Calculated properties

When rhombohedral RuCoNi2 in R-3m is calculated with LAK (remark: doubtful: it includes the strain energy of another functional's geometry), the formation energy is 0.18 eV/atom.